Computed values

Calculations on Mg-site Sn in MgIn$_{8}$ [I4/mmm] (substitution level 1/4) with HSE06 hybrid DFT yield a density of states N(E) averaged over approximately E$_{F}$ ± 0.4 eV of 0.412 states/eV per atom.
Calculations on a neutral C monovacancy (site 2 of 3) in NbSi$_{4}$C$_{5}$ [I$\bar{4}$m2] (cell size N$_{atoms}$ = 50) with GFN1-xTB (tight binding) (remark: doubtful: the cells may differ in a second way, such as a distortion that only some of them made, so their differences needn't come from the stated change) yield a density of states N(E) averaged over approximately E$_{F}$ ± 0.4 eV of 0.408 states/eV per atom.
With HISS, we obtain for SrMo6Se8 [R-3] a density of states N(E) averaged over approximately E$_{F}$ ± 0.4 eV of 0.311 states/eV per atom.
With vdW-DF2, we obtain for Zr-site Sc in ZrCuGe [Pnma] (substitution level 1/8) a density of states N(E) averaged over approximately E$_{F}$ ± 0.4 eV of 0.451 states/eV per atom.
With PBEsol+SOC, we obtain for Co-site Fe in HfCo$_{6}$Si$_{6}$ [P6/mmm] (16.7% Fe-doped) a density of states N(E) averaged over approximately E$_{F}$ ± 0.4 eV of 0.715 states/eV per atom, a total spin magnetic moment of the cell of 0.545 μB, a maximum spin magnetic moment on a single atom of 0.451 μB and a maximum on-site orbital magnetic moment (absolute value) of 0.019 μB.
Calculations on Y2CrAgC [P4/mmm] with rev-vdW-DF2 yield a density of states N(E) averaged over approximately E$_{F}$ ± 0.4 eV of 0.599 states/eV per atom, a spin polarization ratio near the Fermi energy of -16.86 % and a maximum spin magnetic moment on a single atom of 2.401 μB.
With N12, we obtain for In-site Zn in V$_{4}$InC$_{2}$Sb [P$\bar{6}$m2] (substitution level 1/4) a density of states N(E) averaged over approximately E$_{F}$ ± 0.4 eV of 0.818 states/eV per atom.
With GGA-PBEsol, we obtain for Ni-site Al (site 2 of 2) in Sc$_{4}$CoNi$_{3}$ [P4/mmm] (substitution level 1/12) a density of states N(E) averaged over approximately E$_{F}$ ± 0.4 eV of 0.669 states/eV per atom, a spin polarization ratio near the Fermi energy of 1.32 % and a maximum spin magnetic moment on a single atom of 0.525 μB.
Calculations on WIr2In [P4/mmm] with r2SCAN meta-GGA yield a density of states N(E) averaged over approximately E$_{F}$ ± 0.4 eV of 0.451 states/eV per atom.
With HSE06 hybrid DFT, we obtain for Rh-site Ir in Mg$_{2}$RhAl$_{3}$ [R$\bar{3}$m] (12.5% Ir-doped) a density of states N(E) averaged over approximately E$_{F}$ ± 0.4 eV of 0.288 states/eV per atom.
Calculations on F substituting for O (2-fold site) in CdPtRh2O6 [Cmmm] (1 in 24) with GGA-PBEsol yield a density of states N(E) averaged over approximately E$_{F}$ ± 0.4 eV of 0.609 states/eV per atom.
Calculations on a neutral Pt vacancy in Co2PtNi [P4/mmm] (32-atom cell) with r2SCAN meta-GGA yield a density of states N(E) averaged over approximately E$_{F}$ ± 0.4 eV of 0.858 states/eV per atom, a spin polarization ratio near the Fermi energy of -67.64 %, a total spin magnetic moment of the cell of 40.7 μB and a maximum spin magnetic moment on a single atom of 2.131 μB.